First-principles data

3C-carborundum (space group F-43m), zinc incorporated on the silicon sublattice (Zn_Si), 3C polytype, charge +1, spin 3/2, about Td symmetry, nucleus: C with 3 Si at 1.87 Å and 1 Zn at 2.07 Å, with the most spin, mean of 4 alike; r2SCAN on HSE06 geometries (remark: in a test radical the isotropic part was over 25% off the all-electron value); isotropic ¹³C hyperfine coupling constant: 19.1 MHz; ¹³C anisotropic hyperfine parameter b (A∥ = a + 2b): 11.3 MHz